the gas-phase dissociative electron attachment e⁻ + BF(OH2) → B(OH2) + F⁻ | PBE0-D3(BJ)//ωB97X-D3(BJ) (remark: not checked against measurements; the neutral has a lower form) | reaction threshold energy from thermochemistry at 0 K: 4.16 eV
Cl⁻ production by DEA to gas-phase MoOFCl with MoOF as the neutral fragment | B2GP-PLYP-D3(BJ)//ωB97X-D3(BJ) (remark: not checked against measurements) | reaction threshold energy from thermochemistry at 0 K: 0.86 eV
gas-phase dissociative ionization e⁻ + MnMe(CO) → MnMe + CO⁺ + 2 e⁻ | ωB97M-V//ωB97X-D3(BJ) (remark: not checked against measurements; unsure, as CCSD(T) disagrees; a structure keeps a stray imaginary mode; a ground state's spin is unsure) | reaction threshold energy from thermochemistry at 0 K: 14.96 eV
fragmentation of an isolated Co(SiCl₃)(CO) molecule into Co(CO)⁻ and SiCl₃ upon electron attachment | ωB97M-V//ωB97X-D3(BJ) (remark: not checked against measurements; spin-contaminated) | reaction threshold energy from thermochemistry at 0 K: 2.51 eV
gas-phase electron-impact dissociative ionization CoI(CO)₂ + e⁻ → I⁺ + Co(CO)₂ + 2e⁻ | B2GP-PLYP-D3(BJ)//ωB97X-D3(BJ) (remark: not checked against measurements; the double hybrid and the other functionals disagree; includes a large, rough spin-orbit shift; spin-contaminated) | reaction threshold energy from thermochemistry at 0 K: 12.16 eV
Cl⁻ production by DEA to gas-phase ScHCl₂ with ScHCl as the neutral fragment | r2SCAN-D4//ωB97X-D3(BJ) (remark: not checked against measurements) | reaction threshold energy from thermochemistry at 0 K: 1.70 eV
the gas-phase ion-pair formation e⁻ + SbOBr2 → SbOBr⁺ + Br⁻ + e⁻ | CCSD(T)//ωB97X-D3(BJ) (remark: not checked against measurements) | reaction threshold energy from thermochemistry at 0 K: 7.65 eV
gas-phase dissociative electron attachment e⁻ + W(iPr)Cl5 → WCl5⁻ + iPr | r2SCAN-D4//ωB97X-D3(BJ) (remark: not checked against measurements) | reaction threshold energy from thermochemistry at 0 K: -2.35 eV
gas-phase dissociative electron attachment e⁻ + AlMe(SMe) → Al(SMe)⁻ + CH3 | PBE0-D3(BJ)//ωB97X-D3(BJ) (remark: not checked against measurements) | reaction threshold energy from thermochemistry at 0 K: 1.35 eV
gas-phase dissociative electron attachment e⁻ + AgCl(CNMe) → AgCl⁻ + CNMe, CNMe: methyl isocyanide | r2SCAN-D4//ωB97X-D3(BJ) (remark: not checked against measurements) | reaction threshold energy from thermochemistry at 0 K: 0.21 eV
gas-phase electron-impact dissociative ionization ScF₂ + e⁻ → F⁺ + ScF + 2e⁻ | CCSD(T)//ωB97X-D3(BJ) (remark: not checked against measurements) | reaction threshold energy from thermochemistry at 0 K: 23.76 eV
electron-impact fragmentation of HfFCl gas into the cation HfCl⁺ and the atomic anion F⁻ | PBE0-D3(BJ)//ωB97X-D3(BJ) (remark: not checked against measurements) | reaction threshold energy from thermochemistry at 0 K: 10.45 eV
gas-phase dissociative ionization e⁻ + Sn(NHMe)(NEtMe) → Sn(NHMe)⁺ + NEtMe + 2 e⁻ | r2SCAN-D4//ωB97X-D3(BJ) (remark: not checked against measurements) | reaction threshold energy from thermochemistry at 0 K: 9.00 eV
gas-phase ion-pair formation e⁻ + SnH3(SiMe3) → SnH3⁻ + SiMe3⁺ + e⁻ | r2SCAN-D4//ωB97X-D3(BJ) (remark: not checked against measurements) | reaction threshold energy from thermochemistry at 0 K: 7.19 eV
gas-phase ion-pair formation e⁻ + AlCl2(OEt) → AlCl2⁻ + OEt⁺ (rearranged) + e⁻ | r2SCAN-D4//ωB97X-D3(BJ) (remark: not checked against measurements) | reaction threshold energy from thermochemistry at 0 K: 8.88 eV
gas-phase ion-pair formation e⁻ + Si(iPr)Cl2 → SiCl2⁻ + iPr⁺ + e⁻ | B2GP-PLYP-D3(BJ)//ωB97X-D3(BJ) (remark: not checked against measurements) | reaction threshold energy from thermochemistry at 0 K: 7.95 eV